First-principles data

With r²SCAN+rVV10, we obtain for In2MgP4Si in Pc a magnetic moment of 0.00 μB per atom.
With DFT-r2SCAN, we obtain for N6Re3Sc in P63/mcm a magnetic moment of 0.00 μB per atom.
With DFT-r2SCAN, we obtain for C2O3Zr4 in R-3m a magnetic moment of 0.00 μB per atom.
Calculations on CuSZr3 in Cmcm with DFT-r2SCAN yield a magnetic moment of 0.00 μB per atom.
Calculations on PoSe3Zn4 in I-42m with DFT-r2SCAN yield a magnetic moment of 0.00 μB per atom.
With r²SCAN+rVV10, we obtain for Bi2NaTa13 in P4/mmm a magnetic moment of 0.00 μB per atom.
With DFT-r2SCAN, we obtain for Al2Mo3N6O6Sr3 in Ia-3 a magnetic moment of 0.00 μB per atom.
With DFT-r2SCAN, we obtain for RhPt5Ge2 in P2/m a magnetic moment of 0.00 μB per atom.
Calculations on Mn3NTa3 in I41md with DFT-r2SCAN (remark: the magnetic order is undecided) yield a magnetic moment of 0.38 μB per atom.
With DFT-PBEsol, we obtain for SiTiZr in I4/mmm a magnetic moment of 0.00 μB per atom.
With r²SCAN+rVV10, we obtain for BBiHf5O24Si5 in Imm2 a magnetic moment of 0.00 μB per atom.
Calculations on K4CaI6 in R-3c with r²SCAN+rVV10 yield a magnetic moment of 0.00 μB per atom.
With DFT-r2SCAN, we obtain for OS2Sm2 in P21/c (remark: 4f moments left out) a magnetic moment of 0.00 μB per atom.
Calculations on corundum-type O3Ti2 in R-3c with DFT-HSE06 yield a magnetic moment of 0.00 μB per atom.
With DFT-HSE06, we obtain for AsLaNaO12ReSrW in I-4 a magnetic moment of 0.00 μB per atom.
Calculations on Sc3MgCu8 in P3m1 with DFT-r2SCAN yield a magnetic moment of 0.00 μB per atom.